First-principles data

KNbTe₂(001) [P2₁/m, monoclinic] | r²SCAN+rVV10 | surface energy 0.47 J/m2
Mg3MoO4(SO4)2 [I41/amd], (103) surface | r²SCAN | surface energy 0.23 J/m2
BaO(116) [I4₁md, tetragonal] | r²SCAN | surface energy 0.61 J/m2
LaNi₂Rh₃(101̄0) [P6/mmm, hexagonal], non-spin-polarized | r²SCAN | surface energy 2.00 J/m2
Zr3As [P42/n], (231) surface | r²SCAN | surface energy 1.78 J/m2
RhVO₄(112) [Cmcm, orthorhombic] | r²SCAN+U | surface energy 1.27 J/m2
B2 HfRu [Pm-3m], (210) surface | r²SCAN | surface energy 2.77 J/m2
B2SeS [R3m], (11-20) surface | r²SCAN+rVV10 | surface energy 1.14 J/m2
Ac₂Pd₆Si(112̄3) [R3̄m, rhombohedral] | r²SCAN | surface energy 1.16 J/m2
La₂CuGa₃(112̄1) [P6/mmm, hexagonal] | r²SCAN | surface energy 1.11 J/m2
NbOBr₃(210) [P4̄2₁m, tetragonal] | r²SCAN+rVV10 | surface energy 0.14 J/m2
La₃CuSiTe₇(101̄1) [P6₃, hexagonal] | r²SCAN | surface energy 0.50 J/m2
BaTa₂O₆(101̄2) [P3̄1m, trigonal] | r²SCAN | surface energy 0.72 J/m2
LiGeB₆(120) [Cmce, orthorhombic] | r²SCAN | surface energy 2.46 J/m2
TiTaFeCoAs₂(021) [Pmn2₁, orthorhombic], non-spin-polarized | r²SCAN (remark: may be polar) | surface energy 2.19 J/m2
HfW₂B₃(113) [Cmcm, orthorhombic] | r²SCAN | surface energy 2.72 J/m2
Y₈AgIn₇O₂₄(110) [P1̄, triclinic] | r²SCAN | surface energy 1.22 J/m2
NbSiBi [P4/nmm], (001) surface | r²SCAN | surface energy 0.47 J/m2
Ta₂Co₃Al(101̄1) [P6₃/mmc, hexagonal] | r²SCAN | surface energy 2.74 J/m2
Mo₃Pd₂₅In₄(001) [P4mm, tetragonal] | r²SCAN | surface energy 1.36 J/m2
Cs₂NH₂(112) [C2, monoclinic] | r²SCAN+rVV10 | surface energy 0.10 J/m2
Mg3In2Sn3As8 [P-42m], (211) surface | r²SCAN+rVV10 | surface energy 0.76 J/m2
Sc₂Co₃Ga(112̄3) [P6₃/mmc, hexagonal] | r²SCAN | surface energy 2.00 J/m2
MgCd₂MnTe₄(102) [I4̄, tetragonal] | r²SCAN | surface energy 0.33 J/m2